{"compound": "ordered Hf0.5Ti0.5S2", "space_group": "#31", "method": "optB88-vdW", "calculated electronic band gap [eV]": 0.50}
{"compound": "CdSiN2", "space_group": "#122", "system": "at 10 GPa", "method": "r²SCAN", "mean atomic volume [Å^3/atom]": 11.2}
{"compound": "Rb2Ca2SbBi", "space_group": "#99", "system": "+3% uniaxial strain along [100]", "method": "HSE", "calculated Eg^dir [eV]": 1.753}
{"compound": "AgIn2AsTe2", "space_group": "I-4m2", "method": "GGA-PBEsol", "Hill-averaged shear modulus GH [GPa]": 16.99, "E_Hill [GPa]": 45.59, "C11 [GPa]": 74.72, "C12 [GPa]": 27.84, "C13 [GPa]": 40.76, "C33 [GPa]": 63.62}
{"compound": "ScYAuAg", "space_group": "#216", "method": "rSCAN", "remark": "doubtful: it includes the strain energy of another functional's geometry", "formation enthalpy [eV/atom]": -0.61}
{"compound": "AgGaGeSe4", "space_group": "I-4", "system": "+2.4% uniaxial strain along [100]", "method": "PET-OMat-S (machine-learned potential)", "strain energy Es [meV atom⁻¹]": 1.392, "applied uniaxial stress (σ > 0 for tension) [GPa]": 0.684}
{"compound": "RbAgF2", "space_group": "#166", "method": "BEEF-vdW", "calculated electronic band gap [eV]": 2.81}
{"compound": "platinum monosulfide (PtS)", "space_group": "#131", "method": "HSE", "calculated Eg^dir [eV]": 1.719, "lab value": "band gap = 0.64 eV (thermal gap)"}
{"compound": "Sr2CaMgO4", "space_group": "#119", "method": "SG4", "direction-averaged optical dielectric constant": 3.870, "long-wavelength refractive index n∞ averaged over polarisation directions": 1.967, "refractive index difference ne − no": -0.025}
{"compound": "Co2InGe2", "space_group": "#164", "method": "HSE", "wavenumber of the lowest-lying optical phonon at the Brillouin zone centre (negative if imaginary) [cm⁻¹]": 86.77}
{"compound": "BaScSiF", "space_group": "#129", "system": "+0.75% biaxial strain in the (100) plane", "method": "GGA-PBEsol", "mean atomic volume [Å^3/atom]": 24.5}
{"compound": "Au2In2SnSb", "space_group": "#115", "method": "rVV10", "mean atomic volume [Å^3/atom]": 26.8}
{"compound": "Ti2Au", "space_group": "#139", "method": "r²SCAN", "formation enthalpy [eV/atom]": -0.39}
{"compound": "Nb3SeS8", "space_group": "#12", "method": "r²SCAN+D3(BJ)", "mean atomic volume [Å^3/atom]": 19.9}
{"compound": "Mn2FeSi", "space_group": "#216", "method": "HSE03", "remark": "not the ground state", "calculated electronic band gap [eV]": 0.00}
{"compound": "Al6P2As3Sb", "space_group": "P-4m2", "method": "LDA", "wavenumber of the lowest-lying optical phonon at the Brillouin zone centre (negative if imaginary) [cm⁻¹]": 57.71}